Computed values

compound & case & method & remark & initial-state contribution to the In 1s binding energy shift from the average over In atoms in the defect-free film [eV] & initial-state contribution to the In 1s binding energy shift, referenced to the same atom with no defect present [eV] \\
\hline
low-density a-InGaZnO$_{4}$ model with ρ = 4.75 g·cm⁻³ & In atom (bonded to 5 O; 3.80 Å from the defect) at an O vacancy holding one H (charge -1; as H on metal; the missing O was bonded to 1 In, 1 Ga and 1 Zn; nearest metals Zn at 1.6 Å, Ga at 2.0 Å, In at 2.5 Å, Ga at 3.2 Å and Zn at 3.7 Å) & r²SCAN & not checked against measurements; a learned potential made the glass; metals trap two of the electrons, and in HSE06 such forms are almost never as stable as charge +1; without the cell's charged background, about 0.2 eV higher per unit of positive charge; with the core hole its sign may differ & -0.28 & -0.19 \\